Task: estimate the HSE06 with spin–orbit coupling result for mobile holes (h⁺) in P2 S6 Ti1 (Fdd2, no. 43).
Answer: 900 K Seebeck coefficient when doped to 1e+18 carriers per cubic centimeter 755 uV/K, 900 K Seebeck coefficient when doped to 1e+19 carriers per cubic centimeter 556 uV/K, 900 K Seebeck coefficient when doped to 1e+20 carriers per cubic centimeter 358 uV/K and 900 K Seebeck coefficient when doped to 1e+21 carriers per cubic centimeter 157 uV/K

Task: estimate the r²SCAN with spin–orbit coupling result for holes in Cd2Sn2As3P (C2) (remark: The undoped crystal's own electrons and holes change the coefficient by 10 μV/K or more up to 10¹⁸ per cm³ at 300 K, up to 10¹⁹ at 600 K and up to 10¹⁹ at 900 K, and the second set's often at heavier doping and lower temperature too. Those values, of which some even have their sign reversed, hang on the gap, and on giving electrons and holes the same relaxation time. r2SCAN usually makes a gap too narrow. HSE06 gives these bands a gap of 0.50 eV).
Answer: 900 K Seebeck coefficient when doped to 1e+18 carriers per cubic centimeter -70 uV/K, 900 K Seebeck coefficient when doped to 1e+19 carriers per cubic centimeter 169 uV/K, 900 K Seebeck coefficient when doped to 1e+20 carriers per cubic centimeter 252 uV/K and 900 K Seebeck coefficient when doped to 1e+21 carriers per cubic centimeter 113 uV/K

Task: estimate the HSE06 with spin–orbit coupling result for mobile holes (h⁺) in Ag3 S2 Se2 V1 (Cmm2, no. 35).
Answer: 900 K Seebeck coefficient when doped to 1e+18 carriers per cubic centimeter 708 uV/K, 900 K Seebeck coefficient when doped to 1e+19 carriers per cubic centimeter 510 uV/K, 900 K Seebeck coefficient when doped to 1e+20 carriers per cubic centimeter 318 uV/K and 900 K Seebeck coefficient when doped to 1e+21 carriers per cubic centimeter 143 uV/K

Task: estimate the HSE06 with spin–orbit coupling result for CB electrons in iodine oxytrifluoride (IOF3) (P212121, no. 19).
Answer: 900 K Seebeck coefficient when doped to 1e+18 carriers per cubic centimeter -619 uV/K, 900 K Seebeck coefficient when doped to 1e+19 carriers per cubic centimeter -421 uV/K, 900 K Seebeck coefficient when doped to 1e+20 carriers per cubic centimeter -230 uV/K and 900 K Seebeck coefficient when doped to 1e+21 carriers per cubic centimeter -80 uV/K